Ca2Pt3PdSi4 [C222, No. 21], Sb incorporated on the Si sublattice (site 2 of 3), 1 of 12 replaced
functional: DFT (PBEsol)
N(E) within ~0.4 eV of E_F: 0.441 states/eV per atom

FeCoRh2As4 [Cc, No. 9]
functional: PET-OMat-S (machine-learned potential)
formation enthalpy: -0.32 eV per atom